## (100)-oriented CuGe₂Hf surface [P4/nmm], slab thickness = 9.4 Å
GGA-PBEsol results
mean density of states in a window of roughly ±0.2 eV centred on EF: 0.536 states/eV per atom

## CHfN₂Zr₂ [I4/mmm]
MS0 results
calculated VBM–CBM gap: 0.0 eV

## (010)-oriented Co₂LaZn₅ surface [Immm], slab thickness = 3.6 Å
GGA-PBEsol results
remark: doubtful
mean density of states in a window of roughly ±0.2 eV centred on EF: 0.630 states/eV per atom

## Ca₂FH₃ [Pmc2₁]
SCAN results
remark: doubtful: it includes the strain energy of another functional's geometry
E_f: -1.6 eV per atom

## (100)-oriented CaNi₂O₅ surface [Pmmn], slab thickness = 8.9 Å
r2SCAN meta-GGA results
ionization potential: 4.5 eV

## (11-20)-oriented Ag₃Al surface [R-3m], slab thickness = 4.3 Å
GGA-PBEsol results
mean density of states in a window of roughly ±0.2 eV centred on EF: 0.453 states/eV per atom

## Sc3GeS2 [P-3m1], (11-20) surface, 3.7 Å film
GGA-PBEsol results
mean density of states in a window of roughly ±0.2 eV centred on EF: 0.518 states/eV per atom

## Mn₂O₇PV [Cm], neutral native vanadium interstitial, 33-atom supercell
mTASK results
M_tot per cell: 35 μ_B
largest local magnetic moment (spin contribution): 4.691 μ_B

## K2NiF4-type distrontium ruthenate, strontium-site scandium (Sc_Sr), 1/10 substitution
GGA-PBEsol results
substitution energy E_sub: -0.5 eV

## MnAuCu6 [P-6m2], neutral Mn-on-Cu antisite (site 1 of 2), 24-atom cell
r2SCAN meta-GGA results
remark: not the ground state
mean density of states in a window of roughly ±0.4 eV centred on EF: 0.378 states/eV per atom
spin polarization near the Fermi level: -16.66 %
M_tot per cell: 17.36 μ_B
largest local magnetic moment (spin contribution): 4.132 μ_B

## (11-20)-oriented AgS₂Y surface [P3m1], slab thickness = 6.0 Å
GGA-PBEsol results
ionization potential: 5.0 eV

## (10-10)-oriented Mo₂Nb surface [P-3m1], slab thickness = 7.8 Å
GGA-PBEsol results
surface energy: 3.2 J/m^2